1. bare monoclinic HfO2(001), Cl atom (bonded to Ti; one of 2 alike) of intact adsorbed TiCl4, coverage 0.95 per nm²: PBEsol ΔSCF on r2SCAN+rVV10 geometries (remark: not checked against measurements; the surface is metastable, as it has a lower form; at best metastable, as a reacted form is lower) core-level Cl 2p3/2 binding-energy shift (relative to Cl bonded to Ti in gaseous TiCl4) -1.60 eV
2. clean (0001)-oriented α-Al2O3 surface, Cl atom (in Cl5W; bonded to W, and to Al of the surface; Cl-W 2.87 Å, Cl-surface Al 2.23 Å) of reacted WCl6 (split into Cl5OW (with O from the slab, on Al) and Cl (on Al)), θ = 0.73 nm⁻²: HSE06 ΔSCF on r2SCAN+rVV10 geometries (remark: not checked against measurements; other products may be lower) core-level Cl 2p3/2 binding-energy shift (relative to Cl bonded to W in gaseous WCl6) -1.88 eV
3. clean Si(111) 2×2, adatom/rest-atom reconstructed, Cl atom (bonded to Si of the surface) of reacted SiCl4 (split into Cl3Si (on Si) and Cl (on Si)), θ = 0.65 nm⁻²: PBEsol ΔSCF on r2SCAN+rVV10 geometries (remark: not checked against measurements; the real surface's full reconstruction is left out; other products may be lower) core-level Cl 2p3/2 binding-energy shift (relative to Cl bonded to Si in gaseous SiCl4) -3.01 eV
4. AlN(10-10) surface with every topmost Al capped by one NH2 and every topmost N by one H, Cl atom (in Cl3Si; bonded to Si; Cl-Si 2.21 Å) of the adsorbed product of the step N-H* + SiCl4 → N-SiCl3* + HCl, θ = 1.08 nm⁻²: PBEsol ΔSCF on r2SCAN+rVV10 geometries (remark: not checked against measurements; the product may have lower forms) core-level Cl 2p3/2 binding-energy shift (relative to Cl bonded to Si in gaseous SiCl4) -4.57 eV